First-principles data

LaY2MnO (No. 123) was studied in r2SCAN, where its total magnetic moment per atom equals 0.0 Bohr magnetons per atom.